DFT results

We ran PBE0@PBE on an ultrathin sheet of BaFI and found that its VBM depth below vacuum is 7.9 eV.
We ran HSE06@PBE on the Zn<sub>5</sub>SeTe<sub>4</sub>(100) surface (No. 82) (14.2 Å thick film) and found that its VBM depth below vacuum is 5.8 eV.
When the ZrGeO<sub>4</sub>(100) surface (No. 119) (3.8 Å thick film) is calculated with DFT-HSE06, the VBM depth below vacuum is 8.9 eV.
When the (001) surface of GeSiO4 (P-421m) (5.6 Å film) is calculated with HSE06@PBE, the VBM depth below vacuum is 9.4 eV.